1. Ge$_5$C$_3$ (Pm, No. 6): DFT (PBEsol) average distance from the C site to its 4 nearest neighbors 2.037 Å
2. ordered ZnS$_{0.8}$Se$_{0.2}$ (I$\bar{4}$m2, No. 119), ε$_{biax}$ = -2.4% in the (001) plane: mBJ calculated E$_{gap}$ 3.4 eV
3. SiGe7 (Amm2), -1% uniaxial strain along [010]: r2SCAN meta-GGA calculated direct band gap 0.403 eV
4. Ce2Pt2CdPb (Cm), +4.5% biaxial strain in the (001) plane: MACE-MPA-0 (machine-learned potential) V/N 26 Å³ per atom
5. AgSeVO$_5$ (Pbcm, No. 57), ε$_{biax}$ = +0.75% in the (100) plane: MACE-MPA-0 (machine-learned potential) ΔE vs. the undeformed cell 0.584 meV per atom, average in-plane stress (σ$_{xx}$ + σ$_{yy}$)/2 (tensile > 0) 0.861 GPa
6. PtNiGeSi (Pmn2$_1$, No. 31), (100)-plane biaxial strain: +2.4%, cell clamped out of plane: DFT (PBE) (remark: doubtful: the k-mesh, or the interpolation on it, may be too coarse) DOS near E$_F$ (about ±0.2 eV) 0.334 states/eV per atom
7. BaTeO$_3$ (P2$_1$/m, No. 11): DFT (PBEsol) lowest zone-centre optic mode frequency (negative when imaginary) 39.87 1/cm, average high-frequency dielectric constant 4.179, polarization-averaged long-wavelength refractive index 2.044
8. TiGe (P63/mmc), started as NiAs type: DFT (PBEsol) mass per unit volume 5.759 g cm⁻³, average nearest-neighbor distance 2.597 Å, a 3.535 Å, c 6.422 Å, shortest Ti nearest-neighbor distance 2.597 Å; vs measured: TiGe (orthorhombic, Pmm2): density = 5.86 g/cm³
9. NaCuSe (P4/nmm, No. 129), +2.4% strain along [110], no Poisson relaxation: DFT (PBEsol) average nearest-neighbor distance 2.665 Å, shortest Se nearest-neighbour distance 2.519 Å, longest Se–X distance (X = first-shell neighbor) 2.519 Å
10. LiRuZn$_2$ (Fm$\bar{3}$m, No. 225): DFT (PBE) c$_{44}$ 74.63 GPa, polycrystalline Poisson's ratio ν (Hill average) 0.342
11. NbTi5C2N2 (C2), +2% biaxial strain in the (001) plane: GFN1-xTB (tight binding) V/N 11 Å³ per atom
12. CoNi$_2$Si$_6$ (I4/mmm, No. 139): revPBE V/N 13 Å³ per atom